Au2Cu2Ni5 [Immm, No. 71] / BEEF-vdW (remark: doubtful: it includes the strain energy of another functional's geometry) / alloy formation enthalpy from the I4/mmm parent compounds Ni5Cu4 and Ni5Au4: 2.325 meV/atom